Simulation summary

Compound	Symmetry	Functional	Result
rhombohedral TiMnH	R3, No. 146	r2SCAN	compression modulus 81 GPa
PtGeO3	C2/c	r2SCAN	atomic volume 10.6 Å³ per atom